DFT results

Q: What does r2SCAN+D3(BJ) give for a 2D form of Sb$_{2}$SSeI$_{2}$ (in-plane ε$_{xx}$ = ε$_{yy}$ = +3%)?
A: The electron effective mass is 0.45 m_e.

Q: What does r²SCAN give for a 2D form of W$_{2}$Mo$_{2}$S$_{5}$Se$_{3}$ (+1.2% in-plane uniaxial strain perpendicular to the shortest lattice vector)?
A: The electron effective mass is 0.39 m_e.